DFT results

A neutral vacancy on the Si sublattice (site 4 of 6) in ordered Ge0.5Si3Sn0.5C3 (space group Cm) (calculated in a cell of 42 atoms) was studied in OFR2, where its D(E) averaged from about 0.4 eV below to about 0.4 eV above EF equals 0.185 states/eV per atom.
Ca2Pd6Sn (space group P-3) was studied in TM, where its D(E) averaged from about 0.4 eV below to about 0.4 eV above EF equals 0.427 states/eV per atom.
Within DFT (r2SCAN), a neutral Ge vacancy (site 3 of 5) in Ba7Al4Ge9 (space group Fmm2) (40-atom cell) is found to have a D(E) averaged from about 0.4 eV below to about 0.4 eV above EF of 0.318 states/eV per atom.
K substituting for Sr in Sr2RuZnO6 (space group C2/m) (1 in 8) was studied in DFT (PBEsol) (remark: doubtful: two programs disagree under PBEsol), where its D(E) averaged from about 0.4 eV below to about 0.4 eV above EF equals 0.416 states/eV per atom, its spin polarization near the Fermi level equals 56.63 % and its total spin magnetic moment of the cell equals 6.97 μ_B.
Within MS1, a neutral vacancy on the Co sublattice (4-fold site) in Co7Ge6Ti4 (space group Im-3m) (calculated in a cell of 34 atoms) (remark: doubtful: the average over energy may be far from the value at the Fermi level itself, and can even change the other way) is found to have a D(E) averaged from about 0.4 eV below to about 0.4 eV above EF of 0.621 states/eV per atom.
Hf substituting for Cr in C15 Cr2Nb (Hf doping level: 25%) was studied in DFT (r2SCAN), where its D(E) averaged from about 0.4 eV below to about 0.4 eV above EF equals 0.691 states/eV per atom.
Na substituting for Sr in SrAg5 (space group F-43m) (1 in 4) was studied in DFT (PBEsol), where its D(E) averaged from about 0.4 eV below to about 0.4 eV above EF equals 0.347 states/eV per atom.
Within DFT (LDA), Te substituting for Ti in 1T-Se2Ti (space group P-3m1) (1 of 9 replaced) is found to have a D(E) averaged from about 0.4 eV below to about 0.4 eV above EF of 0.386 states/eV per atom.
Ge substituting for Si (site 2 of 3) in NbNi2Si4Ti (space group P4mm) (1 of 16 replaced) was studied in OFR2, where its D(E) averaged from about 0.4 eV below to about 0.4 eV above EF equals 0.644 states/eV per atom.
Within DFT (PBEsol), Lu substituting for Ti in rock-salt TiN (space group Fm-3m) (1 in 16) is found to have a D(E) averaged from about 0.4 eV below to about 0.4 eV above EF of 0.383 states/eV per atom.
Within hybrid DFT (HSE06), a neutral Sb vacancy in Ga4NP2Sb (space group Pmm2) (32-atom cell) is found to have a D(E) averaged from about 0.4 eV below to about 0.4 eV above EF of 0.116 states/eV per atom.
A neutral vacancy on the Pd sublattice (8-fold site) in ordered Hf1.5Ti0.5Pd (space group P4mm) (calculated in a cell of 24 atoms) was studied in r²SCAN+SOC, where its D(E) averaged from about 0.4 eV below to about 0.4 eV above EF equals 0.735 states/eV per atom.
Within DFT (PBEsol), a neutral vacancy on the La sublattice (17-fold site) in La2PtRhZn4 (space group Amm2) (calculated in a cell of 32 atoms) (remark: doubtful: it relaxed to a cell whose proportions differ from the given one's by over 8%) is found to have a D(E) averaged from about 0.4 eV below to about 0.4 eV above EF of 0.531 states/eV per atom.
ordered Sr0.875Ca0.125Mg0.25Zn0.75 (space group Fmm2) was studied in WC, where its D(E) averaged from about 0.4 eV below to about 0.4 eV above EF equals 0.724 states/eV per atom.
Y substituting for Pd in delta-Al3Pd2 (1 of 18 replaced) was studied in vdW-DF-C09, where its D(E) averaged from about 0.4 eV below to about 0.4 eV above EF equals 0.262 states/eV per atom.
A neutral vacancy on the Rh sublattice (next to 2 Ga, 8 Rh and 2 V) in GaRh6V (space group P4/mmm) (calculated in a cell of 32 atoms) was studied in HISS, where its D(E) averaged from about 0.4 eV below to about 0.4 eV above EF equals 0.497 states/eV per atom.
Within DFT (PBEsol), Co7Mo5W (space group R3m) is found to have a D(E) averaged from about 0.4 eV below to about 0.4 eV above EF of 1.158 states/eV per atom, a spin polarization near the Fermi level of -4.49 % and a largest local magnetic moment (spin contribution) of 0.917 μ_B.
Fe substituting for Co (site 1 of 2) in Ca2Co3O8 (space group C2/m) (1 of 6 replaced) was studied in DFT (PBEsol), where its D(E) averaged from about 0.4 eV below to about 0.4 eV above EF equals 0.502 states/eV per atom, its spin polarization near the Fermi level equals -69.08 %, its total spin magnetic moment of the cell equals 7 μ_B and its largest local magnetic moment (spin contribution) equals 1.907 μ_B.
Within MS-PBEl, a neutral V vacancy in ZrTi2VN4 (space group F222) (32-atom cell) is found to have a D(E) averaged from about 0.4 eV below to about 0.4 eV above EF of 0.353 states/eV per atom, a spin polarization near the Fermi level of -3.51 %, a total spin magnetic moment of the cell of 1.461 μ_B and a largest local magnetic moment (spin contribution) of 1.855 μ_B.
Within hybrid DFT (HSE06), Hf2N6Ti3V (space group Pm) is found to have a D(E) averaged from about 0.4 eV below to about 0.4 eV above EF of 0.245 states/eV per atom, a spin polarization near the Fermi level of -8.43 % and a largest local magnetic moment (spin contribution) of 2.044 μ_B.
A neutral Si interstitial in IrPtSi (space group F-43m) (48-atom cell) was studied in DFT (r2SCAN), where its D(E) averaged from about 0.4 eV below to about 0.4 eV above EF equals 0.229 states/eV per atom.
A neutral vacancy on the Ge sublattice (site 2 of 2) in Ge5La8Sb (space group I-4) (calculated in a cell of 28 atoms) was studied in optB86b-vdW, where its D(E) averaged from about 0.4 eV below to about 0.4 eV above EF equals 0.849 states/eV per atom.
Within hybrid DFT (HSE06), a neutral Ag-on-Pd antisite (site 4 of 4) in Pt2Pd9Ag (space group P4/mmm) (24-atom cell) is found to have a D(E) averaged from about 0.4 eV below to about 0.4 eV above EF of 0.973 states/eV per atom.
Ge substituting for Ga in Ga6LaY2 (space group P-31m) (1 of 18 replaced) was studied in DFT (PBEsol), where its D(E) averaged from about 0.4 eV below to about 0.4 eV above EF equals 0.436 states/eV per atom.